DFT results

crystal  system  theory  remark  result
amorphous Si3N4 surface terminated with 4.3 NH2 and 4.3 NH per nm²  etch step (*N)2(*NH)Si(NH2) + HF(g) → (*N)(*NH)SiF(NH2) + *NH (HF breaking the Si-N back bond (to *N), with a neighbouring group of the surface as the proton's relay), Si site with initial Si-N bond lengths of 1.71, 1.71, 1.81 and 1.85 Å, cleavage of the 1.85 Å bond, 1.16 nm² surface cell  HSE06-D3(BJ)//r2SCAN+rVV10  one patch of a glass that a learned potential made; one site of one small amorphous model; the surface is metastable, as it has a lower form  theoretical band gap of the thin slab before the reaction step, including surface states 4.34 eV; pre-reaction highest occupied energy level of the slab with respect to vacuum -5.17 eV; E_LUMO − E_vac of the slab before reaction -0.83 eV
Si(100)-(2×1), with one H on each dimer atom  etch step (*Si)2(*SiH)SiF + HF(g) + H2O(g) → (*Si)(*SiH)SiF2 + *SiH + H2O(g) (HF breaking the Si-Si back bond, with H2O as the proton's relay; doped with P; P in place of a subsurface Si, two bonds from the site), 1.18 nm² cell  HSE06-D3(BJ)//r2SCAN+rVV10  a state is metallic, and so sensitive to the k-mesh; its electronic state is in doubt; its k-points omit Γ, so the gap may be too wide  theoretical band gap of the thin slab before the reaction step, including surface states 0.00 eV